At the HSE06 ΔSCF on r2SCAN geometries level, an O atom (neighbours Ga at 1.82 Å (which has 4 O), Zn at 1.88 Å (3 O), In at 2.54 Å (4 O); 3.37 Å from the defect) at an O vacancy (charge 0; the missing O was bonded to 2 In and 1 Ga; nearest metals In at 1.5 Å, Ga at 1.9 Å, Zn at 3.0 Å, In at 3.1 Å and Ga at 3.4 Å) in amorphous InGaZnO4 of low density (4.75 g/cm³) (remark: not checked against measurements; a learned potential made the glass; includes a lasting rearrangement of the glass) shows an EB(O 1s) − ⟨EB(O 1s, defect-free film)⟩ of -0.56 eV.
According to HSE06 ΔSCF on r2SCAN+rVV10 geometries, an O atom (in C4H10AlO; bonded to C and Al; accepting an H bond from O) of the adsorbed product of the step O-H* + AlMe2(OiPr) → O-AlMe(OiPr)* + CH4 on SiO2(101) (α-cristobalite, single SiOH: 4.9 nm⁻²) (areal coverage of 0.61 per square nanometer) (remark: not checked against measurements; the product may have lower forms) has an O 1s BE shift (ref. O bound to C and Al in DMAI vapor) of -0.05 eV.